Computed values

| Compound | System | Functional | Remark | log10 of the relative uptake rate on Pt(111) versus SiO2 at 150 °C | log10 of the relative uptake rate on Pt(111) versus SiO2 at 250 °C | log10 of the relative uptake rate on Pt(111) versus SiO2 at 350 °C |
|---|---|---|---|---|---|---|
| pristine Pt(111) compared to a-SiO2 with a surface OH density of 4.1 per nm² | initial uptake of HfCl4 after the inhibitor trimethoxy(propyl)silane (100 Pa; a layer with a one-molecule gap in each cell wherever it stays), precursor gas at 10 Pa | transition-state theory on r²SCAN+rVV10 (no better than guessing on published processes) | this method missed its lab check on sticking probabilities; first steps on ideal surfaces, not a film's selectivity; one patch of a glass that a learned potential made; the slab has a lower form; this approach missed its lab check on selectivity; uptake on Pt(111) is rough | 0.0 | 0.0 | 0.0 |